Computed values

r²SCAN+rVV10 run on InKP (space group C2/m, No. 12) finished: bulk modulus = 34 GPa
r²SCAN+U run on LiMoO6Os (space group P4_2nm, No. 102) finished: cell volume per atom = 10.8 Å^3/atom
r²SCAN+rVV10 run on scheelite-type europium(III) arsenate finished: E_form = -2.38 eV per atom
r²SCAN+U run on Co2MnO6W (space group R3, No. 146) finished: E_form = -1.81 eV per atom
r²SCAN run on Mn3NiPt2Sb3 (space group Imm2, No. 44) finished: site magnetic moment (max.) = 4.03 μB, magnetic polarization J = 0.84 T, absolute spin polarisation at the Fermi level = 43 %, lowest energy among non-FM spin configurations, referenced to FM = 128 meV per magnetic atom
the learned potential PET-MAD run on IrY4 (space group P4/nbm, No. 125) finished: energy difference E(lowest other structure found) − E(crystal) = -97 meV per atom
r²SCAN+rVV10 run on As2LiTe2Ti3 (space group R-3m, No. 166) finished: E_form = -0.99 eV per atom
r²SCANh run on tetragonal PbTiO3 (space group P4mm) finished: calculated energy band gap = 2.90 eV